rhombohedral Nb2 O3 (R3̄, #148)
functional: r²SCAN
enthalpy of formation: -2.59 eV/atom

tetragonal Ba2 F2 Fe2 O1 Se2 (I4/mmm, #139)
functional: r²SCAN
enthalpy of formation: -2.31 eV/atom

tetragonal Cu1 K1 Se1 (P4/nmm, #129)
functional: HSE
enthalpy of formation: -0.77 eV/atom

monoclinic Cu1 F6 Ni1 Rb2 (C2, #5)
functional: r²SCAN+U
enthalpy of formation: -2.51 eV/atom

tetragonal Ca1 Cu1 N1 (P4/mmm, #123)
functional: r²SCAN+rVV10
enthalpy of formation: -0.60 eV/atom

BaRhO3 (Pnma), no spin
functional: GGA-PBE
enthalpy of formation: -1.67 eV/atom

trigonal I1 Li1 (P3m1, #156)
functional: HSE
enthalpy of formation: -1.27 eV/atom
experiment: I1 Li1 (NaCl type, Fm-3m): formation enthalpy -64.6 kcal/mol (298 K)

trigonal As1 Na1 O6 Te1 (P312, #149)
functional: r²SCAN
enthalpy of formation: -1.38 eV/atom

tetragonal Au1 Br1 Cl2 Cs1 (I4/mmm, #139)
functional: HSEsol
enthalpy of formation: -1.08 eV/atom

orthorhombic Mn3 Os1 (Immm, #71)
functional: r²SCAN
enthalpy of formation: -0.08 eV/atom

c-Na₃SbS₄
functional: r²SCAN+rVV10
enthalpy of formation: -0.94 eV/atom

orthorhombic Ba1 S4 Y2 (Cmcm, #63)
functional: r²SCAN
enthalpy of formation: -2.46 eV/atom